Formula & Space group & Method & m$_e$* [mₑ] \\
\hline
tetragonal Cu$_3$Sc$_3$Se$_8$Si & P$\bar{4}$ & PBEsol & 0.51 \\
orthorhombic C$_6$PbSi$_5$ & C222 & r²SCAN+rVV10 & 0.36 \\